Computed values

Q: What does r2SCAN+rVV10 give for non-polar orthorhombic (Pbcn) HfO2 with Al on 6.25% of the cation sites and compensating vacancies on 1.56% of the O sites, with the dopants filling adjacent cation planes in turn, normal to the polar phase's b axis (stress-free, Hf30Al2O63 cell) (remark: not checked against measurements)?
A: The min(apc, bpc, cpc) is 4.896 Å, the bpc (apc ≤ bpc ≤ cpc) is 5.168 Å and the maximum pseudocubic lattice parameter is 5.651 Å.

Task: estimate the ωB97M-V//ωB97X-D3(BJ) result for gaseous TaOCl2⁻ (singlet, anion of: dichlorooxotantalum).
Answer: Eel(S = 1) − Eel(S = 0) 0.32 eV

Q: What does B2GP-PLYP-D3(BJ)//ωB97X-D3(BJ) give for dissociative electron attachment to gas-phase HfHCl yielding Cl⁻ and HfH (remark: not checked against measurements)?
A: The thermodynamic threshold (T = 0 K) is 1.70 eV.

Q: What does r2SCAN+rVV10 give for an unsupported (110) nanosheet of 10 cation layers taken from cubic rock-salt MgO (Fm-3m) (2×2 cell, with 3 H2O taken up on each face per 50 Å² cell) (remark: not checked against measurements; sensitive to the arrangement of H)?
A: The mean QTAIM charge of the cations in cation plane 7 from the surface with the higher vacuum level is 1.67 e, the mean QTAIM charge of the cations in cation plane 8 from the surface with the higher vacuum level is 1.67 e, the mean QTAIM charge of the cations in cation plane 9 from the surface with the higher vacuum level is 1.67 e and the mean QTAIM charge of the cations in cation plane 10 from the surface with the higher vacuum level is 1.67 e.

Q: What does a collision-limit estimate on PBE0-D3(BJ) give for the gas-phase reaction AsCl → As + Cl (remark: not checked against measurements)?
A: The upper-limit estimate of log10(k∞ / s⁻¹) at T = 200 °C is -20.1, the upper-limit estimate of log10(k∞ / s⁻¹) at T = 300 °C is -14.1 and the upper-limit estimate of log10(k∞ / s⁻¹) at T = 400 °C is -9.8.

Q: What does PW6B95-D3(BJ)//ωB97X-D3(BJ) give for the gas-phase ligand exchange SnCl4 + Si2H6 → SnHCl3 + SiH3SiH2Cl (remark: not checked against measurements)?
A: The 298 K reaction enthalpy is -15.9 kJ mol⁻¹.

Q: What does DD-PBE0 on HSE06 geometries give for rhodium on a lattice site in diamond cubic Si (charge 0, spin 1/2, about C3v symmetry, nucleus: Si with 4 Si at 2.35 to 2.36 Å, 6.06 Å from the atom with the most spin, mean of 3 alike) (remark: sensitive to the k-mesh; the isotropic part lacks core polarization)?
A: The ²⁹Si isotropic hf coupling (Axx + Ayy + Azz)/3 is -33.3 MHz and the ²⁹Si anisotropic hyperfine parameter b (with A∥ = a + 2b) is -4.86 MHz.

Task: estimate the HSE06 ΔSCF on r2SCAN geometries result for substitutional rhodium on the gallium site in InGaZnO4 (P2/m, no. 10) (Ga and Zn ordered in rows, charge +2, atom: Ga with 5 O at 1.86 to 2.42 Å, 3.2 Å from the defect) (remark: such values missed their lab check, which had only other elements).
Answer: Ga 2p core-level shift relative to the perfect crystal 0.95 eV

Q: What does DFT (r2SCAN) give for InP (F-43m, no. 216) (in shear on (111) along [-1-12], other stresses relaxed) (remark: past the first instability in r2SCAN)?
A: The shear component of the Cauchy stress at an imposed shear strain of 31.5% is 9.00 GPa, the shear component of the Cauchy stress at an imposed shear strain of 35% is 9.07 GPa, the shear component of the Cauchy stress at an imposed shear strain of 36.8% is 8.94 GPa and the shear component of the Cauchy stress at an imposed shear strain of 38.5% is 8.67 GPa.

Task: estimate the DD-PBE0 on HSE06 geometries result for interstitial gallium in zinc-blende GaP (charge +2, spin 1/2, about Td symmetry, nucleus: P with 4 Ga at 2.33 to 2.37 Å, 4.57 Å from the atom with the most spin, mean of 12 alike) (remark: the isotropic part lacks core polarization).
Answer: A_iso(³¹P) 10.2 MHz and axial hyperfine parameter b of phosphorus-31 (with A∥ = a + 2b) 2.17 MHz

Task: estimate the PW6B95-D3(BJ)//ωB97X-D3(BJ) result for the complex of MoO2FI with AlFI2 formed when MoO2F2 and AlI3 exchange ligands in the gas phase (singlet) (remark: not checked against measurements).
Answer: enthalpy relative to the separated reactants at 298 K -144.0 kJ mol⁻¹

Task: estimate the rev-vdW-DF2 result for NH adlayer on the Ru(0001) surface (1.02 nm² cell) (remark: a forced packing, past saturation).
Answer: E_form per adsorbate (mean, 16.7 nm⁻², reference states NH3(g), H2(g)) 0.58 eV

Q: What does RPBE on r2SCAN geometries give for a ruthenium interstitial defect in TiB2 (P6/mmm, no. 191) (remark: not checked against measurements; may not be converged with the cell's size)?
A: The E_sol(Ru) vs. bulk Ru is 10.45 eV.

Task: estimate the ωB97M-V//ωB97X-D3(BJ) result for gaseous HfF4(NMe3) (name: tetrafluoro(trimethylamine)hafnium) (remark: not checked against measurements; the ion is at best metastable; a dipole-bound anion wouldn't show in this basis).
Answer: AEA -0.44 eV

Q: What does HISS give for a Si dangling bond (backed by two Si and one O) near the interface of SiO2 on Si(001) (model 3) (0.7 Å into the Si from interface 2, total charge +1, reaction: Si-H + H on an anion → bare Si + H2) (remark: one path at one site in one model; the H2 is bound to the site; the same calculation in HSE06 missed its lab check)?
A: The relative energy of the initial configuration (zero: isolated neutral dangling bond + gaseous H2 + hole at the top of the Si valence band) is -0.46 eV, the saddle-point energy measured from the separated neutral dangling bond, H2 in vacuum and a hole at the valence band maximum of silicon is -0.19 eV and the energy of the final configuration relative to an isolated uncharged dangling bond, H2 in vacuum and a hole at the valence-band maximum of silicon is -0.27 eV.

Q: What does LC-ωPBE-D3(BJ)/SMD//B3LYP-D4 give for the aqueous-phase reaction between Si(NH2)4 and H3PO4 giving Si(NH2)3(OP(O)(OH)2) and NH3 (undissociated molecules at 1 mol/L in pure water, no explicit solvent) (remark: checked against only a few measurements)?
A: The change in Gibbs energy on reaction at 25 °C is -91.4 kJ mol⁻¹.